First-principles data

crystal	system	functional	remark	intramolecular H–H bond length of the adsorbed species [Å]
H2 at Al-terminated TiAl(110) (γ phase) precovered by 13.9 N per nm²	1.37 nm² cell	rev-vdW-DF2	the surface itself rearranges; the layer rearranges into a lower form than its reference; an adsorbed state may be short-lived; the layer has a lower arrangement that the search missed; may include a further rebuilding of the surface	0.78